PBEsol on r2SCAN geometries predicts that N on O's site (1.5 Å outside the electrode's outer plane; nearest its centre are N at 0.0 Å, W at 2.1 Å and Hf at 2.1 Å) in a stack of monoclinic HfO2(010) with tungsten(110) top and bottom electrodes (remark: atoms' shifts narrowly missed their lab check; one small model of the interface; atoms move off their sites) has a change in initial-state W 4f binding energy caused by the defect at one atom 2.1 Å from its centre of 0.05 eV, a change in initial-state Hf 4f binding energy caused by the defect at one atom 2.1 Å from its centre of -0.37 eV, a defect-induced initial-state W 4f binding-energy shift averaged over 2 atoms 2.2 Å from the defect center of 0.15 eV, a change in initial-state Hf 4f binding energy caused by the defect at one atom 2.4 Å from its centre of 0.10 eV, a change in initial-state O 1s binding energy caused by the defect at one atom 2.6 Å from its centre of -0.15 eV and a change in initial-state W 4f binding energy caused by the defect at one atom 3.4 Å from its centre of -0.03 eV. PBEsol on r2SCAN geometries predicts that N on O's site (in the electrode's outer plane that the polarization points towards; nearest its centre are N at 0.0 Å, W at 1.9 Å and W at 1.9 Å) in a stack of W(001)/Hf0.5Zr0.5O2 (orthorhombic)/W(001) + 6.0 O/nm² (remark: atoms' shifts narrowly missed their lab check; one small model of the interface; the stack has a lower, rebuilt form; includes a wider rearrangement of the stack; atoms move off their sites) has a defect-induced W 4f BE shift without final-state effects (one atom 1.9 Å from the defect center, lower signed value of the 2 site types there) of -0.36 eV, a defect-induced W 4f core-level binding energy shift (initial-state approximation, single atom at 1.9 Å from the defect centre, higher-valued of 2 groups there) of 0.14 eV, a defect-induced initial-state W 4f binding-energy shift averaged over 2 atoms 2.2 Å from the defect center of 0.43 eV, a change in initial-state O 1s binding energy caused by the defect at one atom 3.0 Å from its centre of 0.12 eV, a change in initial-state O 1s binding energy caused by the defect at one atom 3.1 Å from its centre of 0.65 eV and a change in initial-state O 1s binding energy caused by the defect at one atom 3.2 Å from its centre of 0.17 eV.